Calculated properties

Compound	Space group	Case	Method	Result
Co3Cu4Pt	P3m1	+2.4% biaxial strain in the (0001) plane, other dimensions held	EAM (force field)	ΔE vs. the undeformed cell 14.15 meV atom⁻¹; average in-plane stress (tensile positive) 7.500 GPa
LiAlSi₂N₄	I-4	-	PBE	theoretical band-gap energy 3.30 eV